Simulation summary

crystal & symmetry & theory & formation energy [eV/atom] \\
\hline
NbP2Se7 & C2/m & r2SCAN+rVV10 & -0.4 \\
Ga₅Ge₂ & C2/m & DFT-r2SCAN & 0.0 \\